In9Al2GaTe3Se9 (P31m) was studied in PBE+D3(BJ), where its energy of mixing from In3GaTeSe3 and In3AlTeSe3 in the P3m1 structure equals -1.732 meV/atom.